HSEsol gives Pb11AuSn4Te16 [Cm, no. 8] (no spin) a volume of 33 Å³ per atom.
r²SCANh gives Bi7Si8BO28 [C2, no. 5] a volume of 13 Å³ per atom.